We ran DFT-HSE06 on the V_Ge-Bi_Ge complex in alpha-germanium (at the measured lattice, charge -2, spin 1/2, about Cs symmetry, nucleus: Ge with 4 Ge at 2.45 to 2.48 Å, 4.26 Å from the atom with the most spin, mean of 2 alike) (remark: probably depends on the cell's size; sensitive to the k-mesh; the isotropic part lacks core polarization) and found that its isotropic ⁷³Ge hyperfine constant is -6.98 MHz and its b(⁷³Ge) (hyperfine tensor with A∥ = a + 2b) is -2.01 MHz.